* SnLa₄SbTe₂ in P2/m, at the lattice parameters of La₄SnAsTe₂: r²SCAN density of electronic states g(E) within roughly 0.2 eV on either side of the Fermi level 0.314 states/eV per atom, modulus of rigidity (Hill average) 32.54 GPa, Young's modulus (Voigt–Reuss–Hill average) 83.34 GPa, Voigt-Reuss-Hill Poisson ratio ν_VRH 0.281, polycrystalline P-wave velocity 4.062 km/s, isotropic aggregate V_S 2.243 km/s
* NaH₂PO₄ in Fdd2: HSE06+BSE binding energy E_bind of the lowest momentum-direct exciton 1.425 eV, first bright exciton energy E_X 6.066 eV, index of refraction at 589 nm (excitons included) 1.592 [observed: NaH2PO4 (P21/c): refractive index 1.481 (at 589 nm, least principal value)]
* AlNiPt₂Co₂ in C2/m: EAM (force field) volume per atom 12.9 Å3/atom
* ordered Hf₂In₀.₅Ga₀.₅N in P6̄m2: r²SCAN volume per atom 16.0 Å3/atom
* AgLiTl₂Br₂Cl₂ in Pmm2: PET-OMat-S (machine-learned potential) volume per atom 29.6 Å3/atom
* AuAgLa₂O₄ in P1̄, +2% [010] uniaxial strain: r²SCAN volume per atom 18.4 Å3/atom
* SrTeWO₆ in P3: HSE06 theoretical bandgap energy 4.19 eV
* PbCuDy in F4̄3m: HISS theoretical bandgap energy 0.00 eV
* CeFe2Al3 in P6/mmm: r²SCAN (remark: doubtful) density of electronic states g(E) within roughly 0.4 eV on either side of the Fermi level 1.016 states/eV per atom, highest spin moment of any atom 2.624 μ_B
* TaZnIn2 in P4/mmm: RPA@r²SCAN E_f 0.19 eV atom⁻¹
* FeRhPdMn in I-4m2, at 6 GPa: r²SCAN (remark: doubtful: it relaxed to a cell whose proportions differ from the given one's by over 8%) volume per atom 13.5 Å3/atom
* cubic perovskite MnCsCl₃: GAM average electron effective mass 1.02 mₑ